DFT (PBEsol) predicts that the (100) surface of MgLaY in I4mm (7.5 Å film) has a density of states within about 0.2 eV of the Fermi level of 1.387 states/eV per atom.